Calculated properties

Q: What does r2SCAN molecular dynamics give for a lattice O atom given an initial recoil energy in Al$_2$O$_3$ (corundum structure, bonded to 4 Al, 190-atom cell at 0 K, kicked about 3° off [0001], 49° from pointing at a bonded neighbour, on a line that passes 0.3 Å from the O atom 4.3 Å ahead) (remark: this method missed its lab check in oxides; from the kinematics of one head-on collision with a free atom)?
A: The E$_{min}$ of H ions to transfer E$_d$ (any surviving defect) is 153 eV, the E$_{min}$ of He ions to transfer E$_d$ (any surviving defect) is 53.4 eV, the E$_{min}$ of B ions to transfer E$_d$ (any surviving defect) is 35.5 eV, the E$_{min}$ of F ions to transfer E$_d$ (any surviving defect) is 34.5 eV, the E$_{min}$ of Ar ions to transfer E$_d$ (any surviving defect) is 41.9 eV and the E$_{min}$ of As ions to transfer E$_d$ (any surviving defect) is 59.0 eV.

Q: What does r2SCAN molecular dynamics give for a recoiling Ge atom in SiGe (F-43m) (bonded to 4 Si, 144-atom cell at 0 K, kicked about 3° off [100], 52° from pointing at a bonded neighbour, on a line that passes 1.8 Å from the Si atom 4.2 Å ahead) (remark: not checked against measurements; from the kinematics of one head-on collision with a free atom)?
A: The E$_{min}$ of H ions to transfer E$_d$ (any surviving defect) is 304 eV, the E$_{min}$ of He ions to transfer E$_d$ (any surviving defect) is 82.8 eV, the E$_{min}$ of B ions to transfer E$_d$ (any surviving defect) is 36.4 eV, the E$_{min}$ of F ions to transfer E$_d$ (any surviving defect) is 24.9 eV, the E$_{min}$ of Ar ions to transfer E$_d$ (any surviving defect) is 17.9 eV and the E$_{min}$ of As ions to transfer E$_d$ (any surviving defect) is 16.4 eV.

Task: estimate the r2SCAN molecular dynamics result for a lattice O atom given an initial recoil energy in HfO$_2$ (monoclinic baddeleyite structure, axes a < b < c, β = 99°, bonded to 4 Hf, 192-atom cell at 0 K, kicked about 3° off [010], 48° from pointing at a bonded neighbour, on a line that passes 0.4 Å from the O atom 2.7 Å ahead) (remark: this method missed its lab check in oxides; may be off, as a trajectory didn't conserve energy well; from the kinematics of one head-on collision with a free atom).
Answer: E$_{min}$ of H ions to transfer E$_d$ (any surviving defect) 106 eV, E$_{min}$ of He ions to transfer E$_d$ (any surviving defect) 37.0 eV, E$_{min}$ of B ions to transfer E$_d$ (any surviving defect) 24.6 eV, E$_{min}$ of F ions to transfer E$_d$ (any surviving defect) 23.9 eV, E$_{min}$ of Ar ions to transfer E$_d$ (any surviving defect) 29.0 eV and E$_{min}$ of As ions to transfer E$_d$ (any surviving defect) 40.9 eV